* Ba4Ir2Ga3 (space group C2/m): DFT-r2SCAN rigidity modulus 17.2 GPa, elastic modulus (E) 44.7 GPa, Poisson's ratio 0.30, ρ 7.17 g cm⁻³, bulk modulus −V(∂P/∂V) 35.6 GPa, universal anisotropy index (5G_V/GR + KV/KR − 6) 1.2
* TaW2 (space group P-3m1): DFT-r2SCAN tantalum 5d occupation number per atom 4.0, band center ε_5d − EF of occupied Ta states -2.29 eV, tungsten 5d occupation number per atom 4.9, band center ε_5d − EF of occupied W states -2.49 eV
* cubic Ag2PdSn (space group F-43m): DFT-r2SCAN unscreened intraband plasma energy 7.44 eV, lowest-energy plasmon 2.15 eV, above-plasmon transparency window width 0.00 eV, plasmonic FOM (−Re ε/Im ε) at 633 nm 2.8, percentage of solar radiation absorbed by an opaque slab 28 %, luminous transmittance of a 10 nm thick film 63 %
* monoclinic Nb2Ni3Pt4 (space group C2/m): DFT-r2SCAN electric field gradient Vzz at Nb 4.28 ×10²¹ V/m², (Vxx − Vyy)/Vzz at the Nb site 0.55, Nb quadrupolar coupling constant CQ (absolute value) 33.1 MHz, maximum niobium nuclear quadrupole resonance (NQR) frequency 5.39 MHz
* tetragonal Ca2CuZn4Ga3 (space group P-4m2): DFT-r2SCAN 3d-projected local density of states at the Fermi level per eV per calcium atom 0.52, 3d-projected local density of states at the Fermi level per eV per copper atom 0.12, 3d-projected local density of states at the Fermi level per eV per zinc atom 0.015, 4s-projected local density of states at the Fermi level per eV per gallium atom 0.037, 4p-projected local density of states at the Fermi level per eV per gallium atom 0.61
* C18H12N4 (space group P-1): r2SCAN+rVV10 shifted to the HSE06 gap theoretical absorption onset relative to the band gap 0.00 eV, threshold energy for direct absorption of 10 per micrometer 2.20 eV, α_direct at λ = 589 nm 0.00 per μm, maximum theoretical PV efficiency for a 0.5-micrometer-thick absorber (direct absorption only) 18.9 %
* K2Al(SO4)F3 (space group Pbcn): DFT-r2SCAN oxygen 2p occupation number per atom 4.9, barycentre of the filled part of the O 2p band referenced to the valence band edge Ev -2.46 eV, fluorine 2p occupation number per atom 5.7, barycentre of the filled part of the F 2p band referenced to the valence band edge Ev -2.72 eV
* triclinic C16H15BrN2S2 (space group P-1): r2SCAN+rVV10 electric field gradient Vzz at Br 81.7 ×10²¹ V/m², (Vxx − Vyy)/Vzz at the Br site 0.04, Br quadrupolar coupling constant CQ (absolute value) 610 MHz, maximum bromine nuclear quadrupole resonance (NQR) frequency 305 MHz